DFT results

In2GaAlSb3As in P1, -1% biaxial strain in the (001) plane by r2SCAN => a-axis lattice constant 6.181 Å, b lattice parameter 6.183 Å, lattice parameter c 7.623 Å, mass per unit volume 5.317 g/cm³, avg. NN distance r_NN 2.588 Å, d_min(Al–first shell) 2.475 Å
rhombohedral Ti6NbMoC4 in R3m, No. 160 by PBEsol => a-axis lattice constant 6.031 Å, lattice parameter c 14.67 Å, mass per unit volume 5.648 g/cm³, avg. NN distance r_NN 2.087 Å
hexagonal TiClI3 in P63mc, No. 186 by HSE06+D3 => a-axis lattice constant 8.653 Å, lattice parameter c 6.922 Å, mass per unit volume 3.433 g/cm³, avg. NN distance r_NN 2.383 Å, d_min(Cl–first shell) 2.164 Å, first-shell Cl bond distance (max.) 2.164 Å
rhombohedral Pb3SnO6 in R-3, No. 148 by PBEsol => a-axis lattice constant 5.936 Å, lattice parameter c 14.17 Å, mass per unit volume 9.632 g/cm³, avg. NN distance r_NN 2.179 Å